We ran r²SCAN on interstitial H in amorphous In-Zn oxide (In:Zn = 1:2) (charge +1, as a hydroxyl whose O is bonded to Zn at 2.02 Å, In at 2.15 Å, In at 2.26 Å, with the next O 1.65 Å from H) (remark: a learned potential made the glass; this method's wavenumbers just missed their lab check) and found that its harmonic O-H stretch wavenumber is 2959 cm-1, its O-H bond length is 1.003 Å and its Bader charge of H is 0.61 e. When paired Al_Hf and V_O at the 180° DW on (100) in o-HfO2 (Pca2_1) (with the tetragonal pattern reversed and the polar layers in register, charge +1, defect at (0, 0, 0) and (0.25, -0.25, 0.25) of the non-polar parent's cell, 3-fold O site, one defect per 51 Å² of wall) is calculated with LDA on r2SCAN+rVV10 geometries (remark: not checked against measurements; the defect changes its form as the wall passes; uncorrected for its images' field, which can attract the wall), the size of its energy difference between the two domains is 0.022 eV. When an isolated neutral Ar–Zn atom pair (lowest electronic state found, relative to the separated-atom limit) is calculated with scalar-relativistic LDA (remark: not checked against measurements), the interaction energy (0.5 Å apart) is 1039.7 eV, the interaction energy (0.6 Å apart) is 561.6 eV, the interaction energy (0.7 Å apart) is 314.5 eV, the interaction energy (0.8 Å apart) is 188.7 eV, the interaction energy (0.9 Å apart) is 119.9 eV and the interaction energy (1 Å apart) is 78.84 eV. When the gas-phase dissociative electron attachment e⁻ + WO2Et2 → WO2Et + C2H5⁻ is calculated with r2SCAN-D4//ωB97X-D3(BJ) (remark: not checked against measurements), the thermochemical threshold energy at 0 K is 3.47 eV. We ran PBEsol on HSE06 geometries on P on Si's site next to interstitial H in beta-Si3N4 in P63/m (charge +1, spin 1/2, about C1 symmetry, nucleus: H with 5 N at 2.41 to 2.75 Å and 3 Si at 2.66 to 2.70 Å, part of the defect and with the most spin) (remark: this charge is never the stable one) and found that its isotropic ¹H hyperfine coupling a is 1255 MHz, its axial ¹H hyperfine coupling b (A∥ = a + 2b) is 0.95 MHz and its net spin on the atom (in its Voronoi cell) is 0.768 electrons. When O interstitial near the amorphous HfO2/amorphous In3GaZn2O8 interface (5.9 Å deep in the a-HfO2 layer measured from interface 1, with bonds to 2 Hf and 1 O when charged +2, and to 3 Hf when charged -2) is calculated with TASK (remark: one site in one model; one charge is only metastable; the glass itself may hold the carrier; includes a wider rearrangement of the stack; the defect moves or rebonds away from this site; not converged with the cell's size; the same calculation in HSE06 missed its lab check), the transition level above valence band of amorphous In3GaZn2O8 (+2/0) is -0.71 eV and the transition level above valence band of amorphous In3GaZn2O8 (-1/-2) is -0.06 eV. When the gas-phase dissociation LaCl2(OiPr) → LaCl(OiPr) + Cl is calculated with ωB97M-V//ωB97X-D3(BJ) (remark: not checked against measurements), the bond dissociation energy at 0 K is 5.38 eV. When a B–H defect pair (B_Si–H_i) in N2OSi2 in No. 36 (charge +1, spin 1/2, about C1 symmetry, nucleus: O with 1 B at 1.43 Å and 1 Si at 1.64 Å, 2.45 Å from the atom with the most spin) is calculated with DD-PBE0 on HSE06 geometries, the isotropic ¹⁷O hyperfine coupling a is -19.5 MHz, the axial ¹⁷O hyperfine coupling b (A∥ = a + 2b) is -6.39 MHz, the quadrupole coupling eQVzz/h of ¹⁷O is -6.76 MHz and the net spin on the atom (in its Voronoi cell) is 0.034 electrons.